Simulation summary

r2SCAN run on low-temperature orthorhombic NiLa2O4, interstitial F finished: binding energy of a single interstitial F atom = 3.51 eV, ΔV_rel(F_i) = 1.5 Å^3, Δμ_tot of the cell upon incorporation of a single F atom = 0.00 μ_B
r2SCAN run on hexagonal Ni12Y2Sb7 [P-6, hexagonal] finished: ΔH_f = -0.34 eV per atom